Calculated properties

With HSE06 ΔSCF on r2SCAN geometries, we obtain for a Zr-for-Al substitution neighboring a Zr-for-Al substitution (Zr_Al–Zr_Al) in α-Al2O3 (space group R-3c) (charge -2, atom: Zr with 6 O at 2.11 to 2.27 Å and 1 Zr at 2.49 Å, part of the defect) (remark: such values missed their lab check, which had only other elements) a ΔEB(Zr 3d) relative to Zr_Al (q = +1) of -7.22 eV.
With HSE06 ΔSCF on r2SCAN geometries, we obtain for the H interstitial neighboring a Hf-for-Zr substitution (H_i–Hf_Zr) in baddeleyite (ZrO2) (charge -1, atom: Zr with 1 H at 2.00 Å and 7 O at 2.07 to 2.36 Å, 2.0 Å from the defect) (remark: such values missed their lab check, which had only other elements) a ΔEB(Zr 3d) relative to the perfect crystal of -0.59 eV.